Calculated properties

[PBEsol ΔSCF on r²SCAN+rVV10 geometries] Ru(0001), with a quarter layer of O in hcp hollows (2×2), surface Ru atom (bonded to O and 9 Ru, and to N of the adsorbate; 1.1 Å below the adsorbate-free surface's top heavy atom; one of 2 alike) beside intact adsorbed benzotriazole, coverage 0.99 per nm² (remark: its lab check passed, but had no case like this): core-level Ru 3d5/2 binding energy (from the Fermi level, calibrated to one measured line) = 280.07 eV, core-level Ru 3d5/2 binding-energy shift (relative to the substrate's own line) = 0.08 eV